Compound; Space group; Case; Theory; Remark; Zr-91 spin-dipolar hyperfine constant A_dip (A∥ = A_iso + 2A_dip) [MHz]
monoclinic ZrO2; P21/c; Ti on Zr's site next to interstitial O, charge +1, spin 1/2, about C1 symmetry, nucleus: Zr with 8 O at 2.05 to 2.78 Å, 2.78 Å from the atom with the most spin; DD-PBE0 on HSE06 geometries; the isotropic part lacks core polarization; -1.76
HfZrO4; Pc; W on Hf's site next to a vacancy of Hf, polar orthorhombic phase, Hf and Zr in alternate (001) planes, charge -3, spin 1/2, about C1 symmetry, nucleus: Zr with 7 O at 2.03 to 2.26 Å, 3.42 Å from the atom with the most spin; PBEsol on HSE06 geometries; "hardly checked against measurements for such a metal; the isotropic part lacks core polarization"; -0.76